Simulation summary

CoAuCu3In in #156 by r2SCAN meta-GGA -> density 10.98 g/cm³, mean distance to the nearest neighbour 2.583 Å, lattice constant a 4.294 Å, lattice constant c 5.314 Å, mean distance from the Co site to its 14 nearest neighbours 2.803 Å
V2PdCuS4 in P312 by PET-MAD-S 1.6 (machine-learned potential) -> volume 16.0 Å³ per atom
PdPtAuZn in #139 by PET-OMAD-S (machine-learned potential) -> bulk modulus 182 GPa
Tl2Pd3Se4 in #69 by HSE06 hybrid DFT -> computed smallest direct gap 0.559 eV
Fe4PtPdNi2 in #65 by TASK -> net magnetic moment 1.81 μB per atom
MgCo6GaC2 in #225, +3% uniaxial strain along [111] by PET-OMat-S (machine-learned potential) -> energy relative to the unstrained cell 6.476 meV/atom, uniaxial stress, positive in tension 6.517 GPa
1T-ZrTe2 in P-3m1, +1.6% uniaxial strain along [1-100], other dimensions held by rev-vdW-DF2 -> density of states within about 0.2 eV of the Fermi level 0.326 states/eV per atom, mean Fermi velocity 4.475 10⁵ m/s, energy relative to the unstrained cell 1.540 meV/atom, uniaxial stress, positive in tension 1.130 GPa
Fe5Pt4Ni in #123, -1.5% uniaxial strain along [001] by DFT (PBEsol) (remark: doubtful) -> energy relative to the unstrained cell 2.169 meV/atom
Cr4Ge2CN in #164, spins ferromagnetic by DFT (PBEsol) -> net magnetic moment 0.12 μB per atom
NbAg3 in #225 by r2SCAN meta-GGA -> density 10.01 g/cm³, mean distance to the nearest neighbour 2.821 Å, lattice constant a 6.515 Å, mean distance from the Ag site to its 8 nearest neighbours 2.821 Å
Sr2PdAg in #225 by vdW-DF3-opt1 (remark: doubtful: it includes the strain energy of another functional's geometry) -> energy relative to the P21/m structure 42.81 meV/atom
CaPt2AlSi in #129 by AM05 -> formation energy -0.99 eV per atom